First-principles data

At the DFT-PBEsol level, a (110)-oriented surface of Mn-Ir-Au compound Mn$_2$IrAu in P4/mmm, no. 123 (7.9 Å thick film) (remark: not the ground state) shows a ⟨d$_{NN}$⟩ of 2.616 Å, a slab thickness between the outermost nuclei of 6.242 Å and a minimum distance between any two atoms of 2.519 Å.
At the DFT-PBEsol level, a (001)-oriented surface of Co-Cu compound CoCu in P2/m, no. 10 (6.1 Å thick film) shows a ⟨d$_{NN}$⟩ of 2.408 Å, a slab thickness between the outermost nuclei of 4.173 Å and a minimum distance between any two atoms of 2.369 Å.